{"formula": "magnesium metasilicate ilmenite", "xc": "mBJ", "computed band gap E_g [eV]": 8.20, "measured": "MgSiO3 (enstatite, Pbca): band gap = 8.8 eV (300 K, normal-incidence specular reflectance)"}
{"formula": "Sc4P3S", "sg": "Cmmm, no. 65", "case": "(100) biaxial strain, ε = +0.8%", "xc": "HSE06 hybrid DFT", "computed band gap E_g [eV]": 0.00}